Compound; Space group; System; Theory; Remark; Result
NbAg₃Se₄; I-42m, #121; -; r2SCAN+rVV10; -; volume 26.2 Å^3/atom
FeHgCsF₆; F-43m, #216; -; r2SCAN+U; -; calculated smallest direct band-gap energy Eg,dir 2.79 eV
Ca4SeS3; Pm-3m; -; r2SCAN+rVV10; -; net magnetic moment μ 0.00 μB/atom
LuPmO₃; R3c, #161; -; HSE06; 4f levels left out; calculated band-gap energy 5.59 eV
Al₂MnNiO₆; R3, #146; -; r2SCAN+U; -; "density ρ 4.87 g/cm³; energy relative to competing phases 18 meV per atom"
CdKP₇; P321, #150; -; HSE06; -; calculated smallest direct band-gap energy Eg,dir 2.77 eV
Be₄NaRb₃As₄; Cm, #8; -; r2SCAN+rVV10; -; calculated band-gap energy 1.75 eV
CaAlSiH; P3m1; -; DD-RSH-CAM; -; calculated band-gap energy 0.86 eV
Nb₃AlO₆; P6₃/mcm, #193; -; r2SCAN; -; net magnetic moment μ 0.00 μB/atom
BiPbO₂I; Cmcm, #63; -; HSE06; -; "calculated smallest direct band-gap energy Eg,dir 3.39 eV; density ρ 8.36 g/cm³; energy relative to competing phases -44 meV per atom"
TcBaBr₆; R-3m, #166; -; r2SCAN; -; magnetization μ_0M (r2SCAN) 0.00 T
ZnNi₂B; Cmcm, #63; spin-restricted; r2SCAN; -; ΔHf -0.19 eV per atom
Ti2Co4CdSn; R-3m; -; PBEsol; -; calculated band-gap energy 0.00 eV
Mn₂Ba₂O₅; C2, #5; transition: Néel; r2SCAN fit to orders; -; "MFA antiferromagnetic transition temperature T_N by energy-mapping analysis 532 K; Weiss constant from a fit to ordered spin states -299 K; magnon bandwidth W from a fit to the energies of magnetic configurations 86 meV; magnon velocity from energy mapping 16.0 km s⁻¹"
MnCs₅O₄; P-1, #2; -; r2SCAN; -; volume 27.8 Å^3/atom
TeOF2; P21; -; r2SCAN; -; ΔHf -1.82 eV per atom